Calculated properties

1. Re2CsP2 (space group I4/mmm): PET-OMat-S (machine-learned potential) elastic stiffness constant C11 62.01 GPa, elastic stiffness constant C12 97.42 GPa, elastic stiffness constant C13 26.36 GPa, elastic stiffness constant C33 59.13 GPa, elastic stiffness constant C44 18.48 GPa
2. GaAlAsSb (space group P3m1), -0.8% uniaxial strain along [0001]: DFT (LDA) lowest optical phonon frequency at Γ (imaginary shown as negative) 49.06 1/cm